DFT results

c-boron nitride, point defect Ta_i, in the growth that favours it most, with chemical potentials relative to the elements of -0.92 eV for Ta / r2SCAN with HSE06 band edges (remark: a lower state may be missing; an unsure finite-size correction; the guest may have taken a host atom's site; not checked against measurements) / defect formation energy at the valence band maximum (q = +5): 11.69 eV / defect formation energy at the valence band maximum (q = +4): 12.54 eV
rutile tin dioxide (P42/mnm), point defect Cu_i, in the growth that favours it most, with chemical potentials relative to the elements of 0 eV for Cu / r2SCAN with HSE06 band edges (remark: a lower state may be missing; an unsure finite-size correction; not checked against measurements) / defect formation energy at the valence band maximum (q = +3): -2.74 eV
monoclinic ZrO2 (P21/c), interstitial Fe, in the growth that favours it most, with chemical potentials relative to the elements of 0 eV for Fe / r2SCAN with HSE06 band edges (remark: a lower state may be missing; an unsure finite-size correction; not checked against measurements) / defect formation energy at the valence band maximum (q = +4): -6.58 eV
ZB gallium arsenide, point defect K_Ga, in the growth that favours it most, with chemical potentials relative to the elements of -1.08 eV for K and -0.71 eV for Ga / r2SCAN with HSE06 band edges (remark: not converged with the cell's size; not checked against measurements) / defect formation energy at the valence band maximum (q = 0): 3.86 eV / defect formation energy at the valence band maximum (q = -1): 4.30 eV / defect formation energy at the valence band maximum (q = -2): 5.08 eV / formation energy for EF in the middle of the band gap: 3.62 eV
rhombohedral germanium telluride, point defect Na_Ge, in the growth that favours it most, with chemical potentials relative to the elements of -1.84 eV for Na and 0 eV for Ge / r2SCAN+rVV10 with HSE06 band edges (remark: not checked against measurements) / defect formation energy at the valence band maximum (q = -1): 0.27 eV / formation energy for EF in the middle of the band gap: -0.09 eV
orthorhombic tantalum(V) nitride, point defect S_N, on the 8f site with 3 Ta neighbours at a mean 2.01 Å, with chemical potentials relative to the elements of -0.98 eV for S and -1.02 eV for N / r2SCAN with HSE06 band edges + a hydrogenic model with r2SCAN's band mass (remark: not converged with the cell's size; not checked against measurements) / defect formation energy at the valence band maximum (q = 0): 1.80 eV
β-gallium oxide, point defect F_i, in the growth that favours it most, with chemical potentials relative to the elements of -2.69 eV for F / r2SCAN with HSE06 band edges (remark: a lower state may be missing; the guest may have taken a host atom's site; not checked against measurements) / defect formation energy at the valence band maximum (q = +2): 0.38 eV / defect formation energy at the valence band maximum (q = +1): 1.36 eV
wurtzite gallium nitride, point defect Si_N, in the growth that favours it most, with chemical potentials relative to the elements of -1.24 eV for Si and -1.3 eV for N / r2SCAN with HSE06 band edges (remark: an unsure finite-size correction; not checked against measurements) / defect formation energy at the valence band maximum (q = +5): 2.04 eV / defect formation energy at the valence band maximum (q = +4): 2.72 eV
α-Si3N4 (P31c), interstitial Pt, with the pure elements as reservoirs / HSE06 hybrid DFT (remark: a lower state may be missing; a hybrid suits this metal reservoir poorly; not checked against measurements) / defect formation energy at the valence band maximum (q = -4): 24.80 eV
zinc-blende indium arsenide (F-43m), point defect O_As, in the growth that favours it most, with chemical potentials relative to the elements of -3.19 eV for O and -0.72 eV for As / r2SCAN+rVV10 with HSE06 band edges (remark: not checked against measurements) / defect formation energy at the valence band maximum (q = +1): 1.33 eV / defect formation energy at the valence band maximum (q = -1): 2.70 eV / formation energy for EF in the middle of the band gap: 1.55 eV
2H-molybdenum diselenide, point defect As_Mo, with the pure elements as reservoirs / HSE06 hybrid DFT (remark: not converged with the cell's size; a hybrid suits this metal reservoir poorly; not checked against measurements) / defect formation energy at the valence band maximum (q = +1): 4.93 eV
wurtzite indium nitride, point defect Al_i, with chemical potentials relative to the elements of -3.06 eV for Al / r2SCAN with HSE06 band edges (remark: an unsure finite-size correction; a lower state may be missing; not checked against measurements) / defect formation energy at the valence band maximum (q = +3): 0.63 eV / formation energy for EF in the middle of the band gap: 1.65 eV